At the DFT-r2SCAN level, BRh2Zn in P21/m, No. 11 shows an average DOS within approximately ±0.4 eV of the Fermi level of 0.347 states/eV per atom.